1. short-circuited MIM structure (insulator: wurtzite AlN(0001), electrodes: NiAl(110)), 8 cation planes thick, CsCl-type NiAl strained to fit the film, abrupt single-domain model, polarized from bottom to top, with one N moved from the film's outermost layer into the electrode at the bottom interface, one per 42 Å², neutral cell: r²SCAN+rVV10 (remark: not checked against measurements; the electrode is strained by up to 6.0%; an electrode reconstructed) distance of the closest nickel atom from the vacancy site in the optimised geometry 2.71 Å, distance of the closest nitrogen atom from the vacancy site in the optimised geometry 2.89 Å, distance of the closest aluminum atom from the vacancy site in the optimised geometry 1.78 Å, distance from the moved N to the nearest Ni after relaxation 1.86 Å, distance from the moved N to the nearest Al after relaxation 1.88 Å